Calculated properties

With HSE06 on r2SCAN geometries, we obtain for the 12 Ga atoms in amorphous In-Ga-Zn oxide (In:Ga:Zn = 2:1:3) (defect-free, quenched sample 5) (remark: such values missed their lab check; a learned potential made the glass) a site-averaged absolute value of C_Q for ⁷¹Ga (all Ga sites) of 17.4 MHz, an average absolute ⁷¹Ga NQCC (C_Q) across the 9 sites bonded to 4 O atoms of 17.2 MHz and an average absolute ⁷¹Ga NQCC (C_Q) across the 3 sites bonded to 5 O atoms of 18.0 MHz.